Simulation summary

optB86b-vdW predicts that the (110) surface of HfIr2Zn (Fm-3m, No. 225) (8.8 Å thick) has a density of states N(E) averaged over approximately E_F ± 0.2 eV of 0.469 states/eV per atom.
PBEsol predicts that CsCN5O2 (Cc, No. 9) has a volume per atom of 16.8 Å3/atom.
r2SCAN predicts that copper replacing palladium (4-fold site) in Y2Pd3RhGe4 (C222, No. 21) (site fraction 1/9) has a cell parameter a of 5.849 Å, a b-axis lattice constant of 5.912 Å, a c of 10.40 Å, a ⟨d_NN⟩ (dopant site, 4-fold coordination) of 2.412 Å and a lattice volume change on a per-atom basis of -0.113 %.
r2SCAN predicts that a neutral Zn vacancy in Mg2CdZn2O5 (C2) (30-atom cell) has a total magnetization of the cell of 2 μ_B and a maximum spin magnetic moment on a single atom of 0.377 μ_B.
r2SCAN predicts that cadmium replacing silver (site 2 of 3) in Pt3Ag5 (P4/mmm, No. 123) (site fraction 1/20) has an energy of substitution of -0.57 eV.
HSE06 gives the (110) surface of MnPd3Al4 (P4/mmm, No. 123) (8.4 Å thick) a net magnetization of 0.45 μB per atom.
SevenNet-l3i5 (machine-learned potential) predicts that Cd2HgSSe2 (Cmc21, No. 36) has a volume per atom of 29.0 Å3/atom.
OFR2 gives NbNi17 (P-6m2, No. 187) (pair in the far arrangement) a density of states N(E) averaged over approximately E_F ± 0.4 eV of 1.472 states/eV per atom, a spin polarization ratio near the Fermi energy of -52.51 %, a total magnetization of the cell of 14.24 μ_B and a maximum spin magnetic moment on a single atom of 0.608 μ_B.
r2SCAN predicts that Ta3NbP4 (Imm2, No. 44) has a density of states N(E) averaged over approximately E_F ± 0.2 eV of 0.152 states/eV per atom.
PBEsol+DMFT gives lithium replacing cobalt in delafossite PdCoO2 (R-3m, No. 166) (site fraction 1/7) a largest screened d-shell local moment in the paramagnetic phase of 0.428 μ_B and a maximum short-time (τ = 0) d-shell moment of 1.279 μ_B.
r2SCAN predicts that a neutral selenium-on-germanium antisite (site 6 of 6) in Ge6SSe4Te (P3m1, No. 156) (relative to the pure elements, supercell of 48 atoms) has an E_form of 1.82 eV.
PBEsol predicts that CoNi2 (P-3m1, No. 164) has a volume per atom of 10.5 Å3/atom.